Computed values

Formula & Symmetry & Case & Theory & Minimum Ta–N distance at maximum stress among atoms that are neighbors in the unstrained crystal [Å] & Longest Ta-N distance at maximum stress among pairs that are neighbours in the undeformed lattice [Å] \\
\hline
tantalum mononitride & P-6m2 & structure type WC, shear plane (11-22), shear direction [11-2-3], other σij = 0 & r²SCAN & 2.15 & 2.40 \\